* low-density a-InGaZnO4 model with ρ = 5.24 g·cm⁻³, O atom (of a hydroxyl; neighbours Zn at 2.03 Å (which has 4 O), Zn at 2.11 Å (4 O), Zn at 2.12 Å (4 O); H at 0.971 Å; 0.97 Å from the defect) at interstitial H (charge +1; as a hydroxyl; nearest metals Zn at 2.5 Å, Zn at 2.6 Å, Zn at 2.6 Å, In at 2.7 Å and In at 3.2 Å): r²SCAN with a full core hole (remark: such values missed their lab check; a learned potential made the glass; includes a lasting rearrangement of the glass) defect-induced shift of the same atom's O K-edge onset 1.75 eV, shift in the center of gravity of the O K-edge absorption relative to the same atom without the defect 0.79 eV
* amorphous In-Ga-Zn oxide (In:Ga:Zn = 2:1:1), O atom (neighbours In at 2.13 Å (which has 5 O), In at 2.16 Å (5 O), Ga at 2.20 Å (5 O), In at 2.33 Å (5 O); 2.44 Å from the defect) at an O vacancy (charge +2; the missing O was bonded to 4 In; nearest metals In at 2.1 Å, In at 2.5 Å, In at 2.6 Å, In at 2.7 Å and Zn at 3.6 Å): r²SCAN with half a core hole (remark: such values missed their lab check; a learned potential made the glass) defect-induced shift of the same atom's O K-edge onset -0.38 eV, shift in the center of gravity of the O K-edge absorption relative to the same atom without the defect -0.40 eV
* amorphous InGaZnO_x (In/Ga/Zn molar ratio 5/1/6), O atom (neighbours Zn at 2.00 Å (which has 3 O), In at 2.09 Å (5 O), Zn at 2.17 Å (5 O), Zn at 2.19 Å (4 O); 2.9 Å from the defect) at an O vacancy (charge 0; the missing O was bonded to 2 In and 2 Zn; nearest metals In at 1.6 Å, Zn at 1.8 Å, Zn at 2.1 Å, In at 2.3 Å and Ga at 3.7 Å): r²SCAN with a full core hole (remark: such values missed their lab check; a learned potential made the glass) defect-induced shift of the same atom's O K-edge onset -0.42 eV, shift in the center of gravity of the O K-edge absorption relative to the same atom without the defect 0.10 eV
* indium zinc oxide (amorphous, 1 In per 1 Zn), O atom (neighbours Zn at 1.93 Å (which has 4 O), Zn at 1.97 Å (3 O), In at 2.18 Å (5 O), In at 2.34 Å (5 O); 2.77 Å from the defect) at an O vacancy (charge 0; the missing O was bonded to 2 In and 1 Zn; nearest metals Zn at 1.7 Å, In at 1.7 Å, In at 2.1 Å, In at 3.2 Å and In at 3.4 Å): r²SCAN with half a core hole (remark: such values missed their lab check; a learned potential made the glass) defect-induced shift of the same atom's O K-edge onset -0.39 eV, shift in the center of gravity of the O K-edge absorption relative to the same atom without the defect -0.15 eV